Formula	Space group	Functional	Result
triclinic Ba4GaSn	No. 2	r2SCAN	V/N 45.2 A^3/atom
monoclinic Mg3Pd7As4	No. 12	r2SCAN	worst-axis resistivity scaling figure of merit ρ0 × λ 42.8 ×10⁻¹⁶ Ω m²
hexagonal YbMgSn	No. 189	r2SCAN	electronic DOS at the Fermi energy 0.16 per eV per atom
NbMo2Te4Se2	R3m	r2SCAN+rVV10	nearest-neighbour bond length d(Nb–Se) 2.62 Å; nearest-neighbour bond length d(Mo–Te) 2.71 Å
monoclinic Tl2CoF6	No. 12	r2SCAN+U	DOS at the Fermi level (SOC included) 0.25 per eV per atom
orthorhombic HfPd6Ge	No. 65	r2SCAN	bare plasma frequency ωpl 2.75 eV; Fermi velocity vF (rms) 4.40 ×10⁵ m/s; resistivity–mean free path product (ρλ) 30.9 ×10⁻¹⁶ Ω m²; ħω_p,min 2.50 eV; largest intraband plasma frequency 3.08 eV; figure of merit ρλ along the optimal transport axis 26.7 ×10⁻¹⁶ Ω m²
NdCoSi3	I4mm	r2SCAN	single-crystal elastic constant C11 221 GPa; single-crystal elastic constant C12 71.0 GPa; single-crystal elastic constant C13 77.1 GPa; single-crystal elastic constant C33 244 GPa; single-crystal elastic constant C44 78.0 GPa; single-crystal elastic constant C66 73.6 GPa
cubic Hf4Rh12P	No. 229	r2SCAN	imaginary part of the dielectric constant due to interband transitions at 0.5 eV 58; imaginary part of the dielectric constant due to interband transitions at 0.75 eV 54; imaginary part of the dielectric constant due to interband transitions at 1 eV 29; imaginary part of the dielectric constant due to interband transitions at 1.25 eV 18; imaginary part of the dielectric constant due to interband transitions at 1.5 eV 21; imaginary part of the dielectric constant due to interband transitions at 2 eV 21
trigonal Y9In3C2	No. 164	r2SCAN	electron occupation of the 4d subshell per yttrium atom 2.0; centroid of the occupied Y 4d PDOS (EF = 0) -1.97 eV; electron occupation of the 5s subshell per indium atom 1.2; centroid of the occupied In 5s PDOS (EF = 0) -5.76 eV; electron occupation of the 5p subshell per indium atom 2.6; centroid of the occupied In 5p PDOS (EF = 0) -1.68 eV
orthorhombic AgCu4F7	No. 44	r2SCAN shifted to the HSE06 gap	refractive index n (λ → ∞) 2.37; ε_inf 5.62; n(589 nm) 1.85; static electronic birefringence 0.798; optical birefringence at 589 nm 0.891; threshold energy for direct absorption of 1 per micrometer 1.59 eV
tetragonal La2RhIr3Si4	No. 115	r2SCAN	single-crystal elastic constant C11 302 GPa; single-crystal elastic constant C12 126 GPa; single-crystal elastic constant C13 88.6 GPa; single-crystal elastic constant C33 184 GPa; single-crystal elastic constant C44 113 GPa; single-crystal elastic constant C66 141 GPa
La6Sb4O12Se3	Fd-3m	r2SCAN + SOC	VB spin splitting 0.00 meV; coefficient α of the SOC-induced valence-band spin splitting 0.00 eV Å; conduction-band spin splitting 0.00 meV; SOC-induced spin-splitting parameter α (conduction band) 0.00 eV Å